Calculated properties

Task: estimate the r2SCAN+rVV10 result for a regular Ga-O bond near the interface of amorphous SiO2 on β-Ga2O3(010) (1.5 Å into the β-Ga2O3 from interface 1, total charge 0, reaction: Ga-O + H2 → Ga-H + H-O) (remark: one path at one site in one model; not checked against measurements).
Answer: energy of the initial state with respect to the neutral site plus free H2 0.79 eV, apparent activation energy relative to the separated neutral site and gas-phase H2 2.08 eV and E_FS relative to neutral site + H2(g) 1.37 eV